Simulation summary

Task: estimate the DFT-PBE result for tantalum niobium oxide (TaNbO5) (Pm) (-1% biaxial strain in the (010) plane) (remark: doubtful).
Answer: hole mass (harmonic mean over directions) 2.172 m_e

Q: What does DFT-PBE give for ordered Na0.5Li0.5S (P3m1)?
A: The hole mass (harmonic mean over directions) is 1.423 m_e.

Q: What does WC give for NbS2Cl2 (C2/m) (-2.4% uniaxial strain along [001])?
A: The hole mass (harmonic mean over directions) is 2.033 m_e.

Task: estimate the DFT-PBE result for ordered BaHf0.25Zr0.75O3 (Im-3m) (+2% biaxial strain in the (001) plane) (remark: doubtful).
Answer: hole mass (harmonic mean over directions) 1.208 m_e